DFT-r2SCAN gives monolayer NbOCl2 in the NbOI2 structure (biaxial strain: +1%, starting geometry for relaxation: polar) (remark: not checked against measurements) a lattice constant along the metal-oxygen chain axis of 3.920 Å, a lattice constant along the halogen-bridged axis of 6.780 Å, a thickness t between the top and bottom planes of atoms of 3.88 Å, a metal dimerization (long minus short metal-metal distance across the halogen bridges) of 0.865 Å, an in-plane electric polarisation (P_2D) of 184 pC/m and a metal-ion effective charge averaged over its polar off-centering of 9.3 e.